Calculations on Re$_\text{Pb}$ in galena (PbS) (chemical potentials referenced to the elemental phases) with rev-vdW-DF2 with HSE06 band edges (remark: not checked against measurements) yield a formation energy with the Fermi level at midgap of 2.62 eV and an equilibrium charge state for a mid-gap Fermi level of 2 e.

With rev-vdW-DF2 with HSE06 band edges, we obtain for K$_\text{i}$ in zinc blende BP (chemical potentials referenced to the elemental phases) (remark: a lower state may be missing; not converged with the cell's size; not checked against measurements) a formation energy with the Fermi level at midgap of 10.37 eV and an equilibrium charge state for a mid-gap Fermi level of 1 e.

Calculations on Sn$_\text{S}$ in zinc blende ZnS (chemical potentials referenced to the elemental phases) with rev-vdW-DF2 with HSE06 band edges (remark: not checked against measurements) yield a formation energy with the Fermi level at midgap of 4.69 eV and an equilibrium charge state for a mid-gap Fermi level of 0.00 e.

Calculations on Cd$_\text{Zn}$ in ordered Mg$_{0.125}$Zn$_{0.875}$Se [F$\bar{4}$3m] (chemically ordered alloy, 4b position with a first shell of 4 Se at a mean radius of 2.47 Å, each μ fixed at its elemental-phase value) with r2SCAN with HSE06 band edges (remark: not checked against measurements) yield a formation energy with the Fermi level at midgap of 0.24 eV and an equilibrium charge state for a mid-gap Fermi level of 0.00 e.

With r2SCAN with HSE06 band edges, we obtain for Rh$_\text{Zn}$ in ordered Mg$_{0.25}$Zn$_{0.75}$Se [P$\bar{4}$3m] (ordered compound, μ$_i$ set to the pure elements) (remark: not checked against measurements) a formation energy with the Fermi level at midgap of 2.48 eV and an equilibrium charge state for a mid-gap Fermi level of 0.00 e.

With hybrid DFT (HSE06), we obtain for vanadium (V, which isn't a vacancy) on Ge's site in α-quartz GeO2 [P3121] (with the pure elements as reservoirs) (remark: a hybrid suits this metal reservoir poorly; not checked against measurements) a formation energy with the Fermi level at midgap of -2.73 eV, an equilibrium charge state for a mid-gap Fermi level of 1 e, an E$_f$(q = +1, E$_F$ = E$_{VBM}$) of -5.53 eV, an E$_f$(q = 0, E$_F$ = E$_{VBM}$) of -2.23 eV and an E$_f$(q = -1, E$_F$ = E$_{VBM}$) of 2.64 eV.

Calculations on Br on O's site in HfSiO4 [I41/amd] (with the pure elements as reservoirs) with hybrid DFT (HSE06) (remark: not checked against measurements) yield a formation energy with the Fermi level at midgap of 6.95 eV, an equilibrium charge state for a mid-gap Fermi level of 1 e, an E$_f$(q = +1, E$_F$ = E$_{VBM}$) of 3.33 eV and an E$_f$(q = -1, E$_F$ = E$_{VBM}$) of 13.27 eV.

Calculations on B$_\text{Sc}$ in ordered Sc$_{0.125}$Al$_{0.875}$N [Cm] (ordered compound, μ$_i$ set to the pure elements) with hybrid DFT (HSE06) (remark: a hybrid suits this metal reservoir poorly; not checked against measurements) yield a formation energy with the Fermi level at midgap of 2.13 eV, an equilibrium charge state for a mid-gap Fermi level of 0.00 e, an E$_f$(q = +1, E$_F$ = E$_{VBM}$) of 1.31 eV and an E$_f$(q = 0, E$_F$ = E$_{VBM}$) of 2.13 eV.

Calculations on Ta$_\text{Ge}$ in ordered GeSe$_{0.75}$S$_{0.25}$ [P$\bar{1}$] (ordered alloy, site 2i, nearest neighbors S ×1 and Se ×2, mean distance 2.53 Å, μ set to pure-element values) with rev-vdW-DF2 with HSE06 band edges (remark: not checked against measurements) yield a formation energy with the Fermi level at midgap of 1.28 eV and an equilibrium charge state for a mid-gap Fermi level of 1 e.

Calculations on Rh$_\text{Zr}$ in ordered Hf$_{0.5}$Zr$_{0.5}$O$_2$ [Cmmm] (chemical potentials referenced to the elemental phases) with rev-vdW-DF2 with HSE06 band edges (remark: not checked against measurements) yield a formation energy with the Fermi level at midgap of 8.39 eV and an equilibrium charge state for a mid-gap Fermi level of -1 e.

With rev-vdW-DF2 with HSE06 band edges, we obtain for interstitial Pt in PbZrO3 [Pbam] (with the pure elements as reservoirs) (remark: a lower state may be missing; not checked against measurements) a formation energy with the Fermi level at midgap of 2.43 eV and an equilibrium charge state for a mid-gap Fermi level of 0.00 e.

Calculations on Pb on Ga's site in zinc-blende GaSb [F-43m] (with the pure elements as reservoirs) with hybrid DFT (HSE06) (remark: an unsure finite-size correction; not checked against measurements) yield a formation energy with the Fermi level at midgap of 1.39 eV, an equilibrium charge state for a mid-gap Fermi level of 1 e and an E$_f$(q = +1, E$_F$ = E$_{VBM}$) of 0.95 eV.